Relaxed structures from a DFT study of the ligand transfer F* + B(CH3)3 → CH3* + BF(CH3)2, which hands CH3 to a top In atom (originally bonded to 6 F) on InF3(01-12)

They can include metastable forms and reference structures, such as a clean host or a free molecule. Learned potentials proposed many of the starting structures, and made any amorphous part.

A slab (BC3F72H9In24), relaxed in r2SCAN+rVV10 with the first 24 atoms held:
109
Lattice="11.4597 0 0 5.7299 10.2496 0 0 0 27.5" pbc="T T F"
F 4.925 1.24 6.003
F 10.655 1.24 6.003
F 7.801 6.435 6
F 13.531 6.436 6
F 10.554 8.828 6.565
F 16.284 8.828 6.565
F 7.689 9.105 6.56
F 13.419 9.105 6.56
F 5.389 3.709 6.727
F 11.118 3.709 6.727
F 2.524 3.971 6.723
F 8.254 3.971 6.723
In 0.406 0.037 7.272
In 6.136 0.037 7.272
F 1.966 1.437 7.312
F 7.696 1.437 7.312
In 3.796 2.465 7.317
In 9.526 2.465 7.317
In 6.662 5.218 7.319
In 12.392 5.218 7.319
F 4.825 6.239 7.313
F 10.555 6.239 7.314
In 9 7.645 7.278
In 14.73 7.645 7.277
F 4.719 0.988 8.478
F 10.471 1.004 8.487
F 7.559 6.722 8.462
F 13.28 6.725 8.459
F 9.615 8.379 9.13
F 15.361 8.37 9.124
F 6.769 9.58 9.135
F 12.486 9.581 9.126
F 3.726 3.349 9.192
F 9.447 3.336 9.2
F 6.606 4.323 9.194
F 12.356 4.293 9.181
F 5.852 6.793 10.543
F 11.575 6.755 10.518
F 2.991 0.882 10.579
F 8.744 0.862 10.623
F 8.767 5.939 10.638
F 14.526 5.907 10.591
F 5.97 1.766 10.668
F 11.678 1.75 10.756
In 4.102 2.554 11.087
In 9.814 2.567 11.112
In 6.925 5.114 11.11
In 12.685 5.094 11.085
In 9.809 7.657 11.085
In 15.511 7.653 11.092
In 6.948 10.227 11.118
In 12.664 10.239 11.106
F 13.639 8.45 11.459
F 5.09 4.292 11.597
F 10.825 4.311 11.566
F 8.011 8.529 11.629
F 16.609 9.34 11.586
F 10.854 9.37 11.602
F 2.328 3.439 11.678
F 8.039 3.464 11.66
F 4.324 1.768 13.01
F 13.016 5.847 13.001
F 7.205 5.906 13.024
F 4.377 6.821 12.984
F 10.15 6.936 13.007
F 1.458 0.628 13.098
F 7.102 0.665 13.07
F 9.91 1.886 13.091
F 12.028 3.407 13.712
F 6.398 3.461 13.748
F 14.859 9.199 13.679
F 9.206 9.231 14.321
F 3.497 4.018 14.682
F 12.111 8.58 14.687
F 6.087 8.737 14.663
In 13.06 4.84 14.828
In 4.92 2.493 14.86
In 10.519 2.634 14.939
In 7.174 5.033 14.908
In 15.746 7.703 14.857
In 13.463 10.152 14.903
F 9.057 4.103 14.981
In 10.278 7.585 14.966
In 7.53 10.224 15.026
F 11.374 5.922 15.373
F 8.425 6.634 15.404
F 3.189 1.519 15.532
F 14.207 6.432 15.5
F 6.062 0.934 15.62
F 11.593 1.016 15.647
F 8.88 1.49 15.594
F 5.608 6.268 15.552
F 11.97 3.602 16.184
F 6.062 3.73 16.178
F 14.696 8.98 16.176
H 7.756 8.49 16.502
F 10.309 8.21 16.935
H 8.626 10.127 16.926
C 8.028 9.26 17.237
H 7.162 9.571 17.818
H 8.294 6.418 17.902
B 9.216 8.476 18.123
H 4.626 0.107 18.632
C 8.776 7.047 18.658
H 9.633 6.493 19.052
C 9.981 9.45 19.119
H 8.065 7.154 19.483
H 10.836 8.951 19.585
H 9.321 9.77 19.93

A slab (BC3F72H9In24), relaxed in r2SCAN+rVV10 with the first 24 atoms held:
109
Lattice="11.4597 0 0 5.7299 10.2496 0 0 0 27.5" pbc="T T F"
F 4.925 1.24 6.003
F 10.655 1.24 6.003
F 7.801 6.435 6
F 13.531 6.436 6
F 10.554 8.828 6.565
F 16.284 8.828 6.565
F 7.689 9.105 6.56
F 13.419 9.105 6.56
F 5.389 3.709 6.727
F 11.118 3.709 6.727
F 2.524 3.971 6.723
F 8.254 3.971 6.723
In 0.406 0.037 7.272
In 6.136 0.037 7.272
F 1.966 1.437 7.312
F 7.696 1.437 7.312
In 3.796 2.465 7.317
In 9.526 2.465 7.317
In 6.662 5.218 7.319
In 12.392 5.218 7.319
F 4.825 6.239 7.313
F 10.555 6.239 7.314
In 9 7.645 7.278
In 14.73 7.645 7.277
F 4.731 0.995 8.483
F 10.459 0.996 8.484
F 7.561 6.717 8.463
F 13.292 6.718 8.464
F 9.627 8.368 9.128
F 15.358 8.379 9.121
F 6.773 9.583 9.122
F 12.497 9.578 9.123
F 3.714 3.33 9.204
F 9.447 3.344 9.196
F 6.619 4.305 9.188
F 12.341 4.318 9.196
F 5.836 6.757 10.505
F 11.564 6.758 10.532
F 3.014 0.863 10.623
F 8.728 0.869 10.606
F 8.786 5.905 10.623
F 14.508 5.909 10.636
F 5.947 1.755 10.726
F 11.683 1.76 10.71
In 4.086 2.564 11.117
In 9.815 2.561 11.096
In 6.936 5.106 11.101
In 12.662 5.101 11.118
In 9.785 7.647 11.093
In 15.521 7.651 11.078
In 6.941 10.235 11.1
In 12.666 10.227 11.101
F 7.924 8.457 11.493
F 13.66 8.457 11.492
F 5.088 4.306 11.582
F 10.818 4.29 11.605
F 10.865 9.344 11.579
F 16.596 9.354 11.564
F 2.304 3.441 11.68
F 8.038 3.447 11.676
F 7.261 5.905 13.012
F 12.958 5.877 13.036
F 4.468 6.903 12.983
F 10.15 6.885 13.008
F 1.382 0.633 13.078
F 7.096 0.617 13.084
F 9.976 1.822 13.051
F 4.234 1.853 13.089
F 6.313 3.498 13.741
F 9.167 9.238 13.729
F 14.899 9.252 13.717
F 12.075 3.483 13.779
In 4.879 2.574 14.933
In 10.585 2.55 14.893
F 3.33 3.991 14.92
F 9.049 3.977 14.856
In 7.213 4.999 14.884
In 12.948 5.001 14.935
In 10.074 7.748 14.893
In 4.38 7.774 14.865
F 6.22 8.768 14.881
F 11.912 8.761 14.915
In 7.754 10.193 14.933
In 13.466 10.163 14.933
F 14.206 6.576 15.363
F 5.616 6.24 15.475
F 11.337 6.234 15.503
F 8.484 6.506 15.488
F 6.18 1.103 15.641
F 11.901 1.1 15.626
F 9.028 1.394 15.631
F 3.319 1.406 15.66
F 6.085 3.778 16.209
F 11.733 3.758 16.206
F 8.954 8.982 16.206
F 14.705 8.986 16.198
H 2.745 4.657 17.365
H 13.032 6.004 17.59
C 13.408 5.062 18.004
H 2.133 2.193 18.102
H 10.532 5.381 18.236
B 12.294 4.012 18.395
H 11.894 1.809 18.456
C 12.704 2.517 18.65
H 10.101 3.763 18.836
C 10.876 4.532 18.834
H 13.938 5.353 18.921
H 1.479 2.415 19.718
H 10.95 4.898 19.867

A slab (BC3F72H9In24), relaxed in r2SCAN+rVV10 with the first 24 atoms held:
109
Lattice="11.4597 0 0 5.7299 10.2496 0 0 0 27.5" pbc="T T F"
F 4.925 1.24 6.003
F 10.655 1.24 6.003
F 7.801 6.435 6
F 13.531 6.436 6
F 10.554 8.828 6.565
F 16.284 8.828 6.565
F 7.689 9.105 6.56
F 13.419 9.105 6.56
F 5.389 3.709 6.727
F 11.118 3.709 6.727
F 2.524 3.971 6.723
F 8.254 3.971 6.723
In 0.406 0.037 7.272
In 6.136 0.037 7.272
F 1.966 1.437 7.312
F 7.696 1.437 7.312
In 3.796 2.465 7.317
In 9.526 2.465 7.317
In 6.662 5.218 7.319
In 12.392 5.218 7.319
F 4.825 6.239 7.313
F 10.555 6.239 7.314
In 9 7.645 7.278
In 14.73 7.645 7.277
F 4.728 0.993 8.482
F 10.457 0.99 8.482
F 7.559 6.718 8.463
F 13.284 6.722 8.462
F 9.626 8.364 9.131
F 15.36 8.371 9.124
F 6.771 9.573 9.118
F 12.504 9.588 9.124
F 3.72 3.334 9.202
F 9.447 3.331 9.204
F 6.617 4.312 9.192
F 12.346 4.306 9.187
F 5.843 6.769 10.525
F 11.568 6.765 10.533
F 3.007 0.872 10.612
F 8.743 0.87 10.633
F 8.786 5.915 10.629
F 14.526 5.908 10.606
F 5.959 1.762 10.715
F 11.679 1.761 10.709
In 4.094 2.563 11.112
In 9.821 2.571 11.118
In 6.939 5.111 11.104
In 12.677 5.108 11.092
In 9.79 7.655 11.103
In 15.52 7.65 11.09
In 6.937 10.234 11.088
In 12.672 10.234 11.105
F 7.931 8.471 11.506
F 13.657 8.456 11.485
F 5.095 4.304 11.59
F 10.83 4.308 11.589
F 16.598 9.35 11.577
F 10.866 9.359 11.575
F 2.315 3.449 11.674
F 8.043 3.457 11.684
F 7.253 5.904 13.021
F 13.022 5.891 13
F 4.435 6.879 12.998
F 10.139 6.91 13.02
F 1.375 0.649 13.06
F 7.098 0.624 13.091
F 4.257 1.84 13.075
F 9.971 1.855 13.084
F 6.337 3.479 13.748
F 12.068 3.462 13.74
F 14.874 9.215 13.721
F 9.176 9.238 13.759
In 4.89 2.554 14.927
In 10.604 2.58 14.933
F 3.357 3.98 14.877
F 9.055 3.986 14.914
In 7.213 4.996 14.89
In 12.972 4.972 14.865
In 4.35 7.743 14.884
In 10.083 7.745 14.933
F 6.175 8.778 14.867
F 11.917 8.764 14.912
In 7.721 10.195 14.906
In 13.475 10.171 14.937
F 11.345 6.181 15.375
F 5.623 6.242 15.489
F 8.479 6.509 15.5
F 14.215 6.504 15.473
F 11.9 1.106 15.647
F 3.315 1.391 15.626
F 9.048 1.39 15.639
F 6.186 1.092 15.664
F 6.08 3.774 16.206
F 11.829 3.771 16.204
F 8.879 8.985 16.205
F 14.689 8.972 16.205
H 11.377 8.116 17.401
H 10.218 6.759 17.618
C 10.582 7.704 18.035
H 4.942 0.343 18.059
H 7.724 7.31 18.322
B 9.452 8.736 18.426
H 3.261 0.677 18.524
C 9.831 10.242 18.662
H 7.252 8.947 18.832
C 8.045 8.196 18.873
H 11.105 7.415 18.957
H 4.405 0.101 19.712
H 8.118 7.893 19.926

A slab (BC3F72H9In24), relaxed in r2SCAN+rVV10 with the first 24 atoms held:
109
Lattice="11.4597 0 0 5.7299 10.2496 0 0 0 27.5" pbc="T T F"
F 4.925 1.24 6.003
F 10.655 1.24 6.003
F 7.801 6.435 6
F 13.531 6.436 6
F 10.554 8.828 6.565
F 16.284 8.828 6.565
F 7.689 9.105 6.56
F 13.419 9.105 6.56
F 5.389 3.709 6.727
F 11.118 3.709 6.727
F 2.524 3.971 6.723
F 8.254 3.971 6.723
In 0.406 0.037 7.272
In 6.136 0.037 7.272
F 1.966 1.437 7.312
F 7.696 1.437 7.312
In 3.796 2.465 7.317
In 9.526 2.465 7.317
In 6.662 5.218 7.319
In 12.392 5.218 7.319
F 4.825 6.239 7.313
F 10.555 6.239 7.314
In 9 7.645 7.278
In 14.73 7.645 7.277
F 4.722 0.991 8.476
F 10.457 1.002 8.486
F 7.557 6.732 8.461
F 13.297 6.707 8.464
F 9.62 8.433 9.093
F 15.373 8.363 9.12
F 12.466 9.563 9.123
F 3.697 3.326 9.208
F 9.476 3.345 9.2
F 6.613 4.315 9.187
F 12.356 4.266 9.173
F 6.763 9.627 9.17
F 11.544 6.682 10.423
F 5.858 6.769 10.54
F 8.724 0.846 10.629
F 3.005 0.851 10.608
F 8.777 5.875 10.577
F 14.535 5.883 10.596
F 5.951 1.735 10.673
F 11.698 1.714 10.777
In 9.795 7.616 10.986
In 4.084 2.542 11.108
In 9.83 2.539 11.091
In 6.93 5.09 11.114
In 12.692 5.078 11.067
In 15.519 7.641 11.085
In 12.648 10.213 11.106
In 6.969 10.205 11.208
F 13.621 8.409 11.394
F 8.055 3.442 11.641
F 5.091 4.282 11.579
F 8.018 8.462 11.599
F 10.877 9.259 11.625
F 16.602 9.331 11.602
F 2.317 3.441 11.743
F 10.903 4.218 11.669
F 10.161 6.745 12.849
F 4.359 1.754 13.006
F 7.231 5.947 13.007
F 12.966 5.888 12.981
F 4.364 6.829 12.98
F 7 0.583 13.092
F 9.948 1.838 13.054
F 1.623 0.578 13.171
F 14.712 9.164 13.644
F 6.406 3.478 13.725
F 12.083 3.439 14.153
F 9.352 9.161 14.311
F 6.14 8.765 14.391
F 3.682 4.189 14.499
F 9.024 4.17 14.66
In 10.269 7.435 14.744
In 13.265 4.981 14.824
In 4.394 7.834 14.81
In 4.926 2.526 14.852
In 10.35 2.6 14.94
In 7.157 5.066 14.882
In 13.386 10.119 14.935
F 12.031 8.509 15.012
In 7.592 10.209 15.171
F 11.417 5.89 15.371
F 11.484 1.025 15.523
F 8.642 1.576 15.549
F 3.191 1.683 15.532
F 8.538 6.586 15.515
F 14.287 6.634 15.472
F 5.991 0.913 15.635
F 5.688 6.37 15.56
F 14.802 9.12 16.15
F 6.091 3.771 16.166
F 13.106 4.136 16.735
F 10.805 3.548 16.778
H 7.826 8.27 17.059
C 7.853 9.356 17.121
H 8.802 9.695 17.536
B 11.966 3.842 17.738
H 1.193 1.727 17.801
H 7.041 9.705 17.756
H 11.37 6 17.858
C 12.361 2.517 18.494
C 11.62 5.168 18.521
H 11.528 2.144 19.096
H 12.462 5.482 19.143
H 1.74 2.688 19.172
H 10.77 5.011 19.19

A slab (BC3F72H9In24), relaxed in r2SCAN+rVV10 with the first 24 atoms held:
109
Lattice="11.4597 0 0 5.7299 10.2496 0 0 0 27.5" pbc="T T F"
F 4.925 1.24 6.003
F 10.655 1.24 6.003
F 7.801 6.435 6
F 13.531 6.436 6
F 10.554 8.828 6.565
F 16.284 8.828 6.565
F 7.689 9.105 6.56
F 13.419 9.105 6.56
F 5.389 3.709 6.727
F 11.118 3.709 6.727
F 2.524 3.971 6.723
F 8.254 3.971 6.723
In 0.406 0.037 7.272
In 6.136 0.037 7.272
F 1.966 1.437 7.312
F 7.696 1.437 7.312
In 3.796 2.465 7.317
In 9.526 2.465 7.317
In 6.662 5.218 7.319
In 12.392 5.218 7.319
F 4.825 6.239 7.313
F 10.555 6.239 7.314
In 9 7.645 7.278
In 14.73 7.645 7.277
F 4.721 0.99 8.475
F 10.457 1.002 8.485
F 7.557 6.733 8.461
F 13.297 6.708 8.464
F 9.62 8.433 9.094
F 15.373 8.363 9.12
F 12.466 9.563 9.123
F 3.697 3.327 9.208
F 9.476 3.345 9.2
F 6.613 4.315 9.187
F 12.357 4.265 9.172
F 6.763 9.627 9.17
F 11.544 6.682 10.423
F 5.858 6.77 10.54
F 8.724 0.846 10.628
F 3.004 0.853 10.607
F 8.777 5.876 10.577
F 14.535 5.883 10.595
F 5.951 1.735 10.671
F 11.697 1.714 10.779
In 9.795 7.617 10.986
In 4.085 2.542 11.108
In 9.83 2.539 11.092
In 6.93 5.091 11.114
In 12.692 5.078 11.067
In 15.519 7.641 11.085
In 12.648 10.214 11.105
In 6.969 10.206 11.209
F 13.621 8.41 11.394
F 8.054 3.442 11.641
F 5.09 4.282 11.579
F 8.019 8.462 11.599
F 10.877 9.26 11.626
F 16.603 9.33 11.603
F 2.317 3.442 11.744
F 10.902 4.219 11.665
F 10.161 6.747 12.849
F 4.361 1.753 13.004
F 7.23 5.949 13.007
F 12.967 5.891 12.98
F 4.362 6.828 12.98
F 7.002 0.587 13.091
F 9.946 1.838 13.055
F 1.627 0.576 13.171
F 14.714 9.165 13.643
F 6.406 3.48 13.724
F 12.076 3.444 14.147
F 9.353 9.161 14.322
F 6.14 8.765 14.39
F 3.683 4.187 14.499
F 9.024 4.172 14.656
In 10.272 7.434 14.746
In 13.266 4.98 14.821
In 4.394 7.833 14.81
In 4.928 2.524 14.851
In 10.348 2.603 14.94
In 7.157 5.067 14.881
In 13.388 10.12 14.933
F 12.036 8.508 15.003
In 7.59 10.208 15.173
F 11.42 5.889 15.374
F 11.483 1.028 15.518
F 8.642 1.579 15.549
F 3.195 1.677 15.532
F 8.539 6.586 15.516
F 14.29 6.63 15.476
F 5.993 0.911 15.635
F 5.687 6.369 15.561
F 14.803 9.121 16.149
F 6.093 3.77 16.165
F 13.102 4.117 16.724
F 10.8 3.543 16.785
H 7.872 8.277 17.066
C 7.826 9.362 17.129
H 8.731 9.76 17.586
B 11.969 3.834 17.736
H 6.965 9.654 17.728
H 1.165 1.707 17.807
H 11.353 5.988 17.858
C 12.363 2.511 18.495
C 11.637 5.165 18.518
H 11.543 2.159 19.126
H 1.763 2.679 19.148
H 12.498 5.492 19.105
H 10.815 5.008 19.222
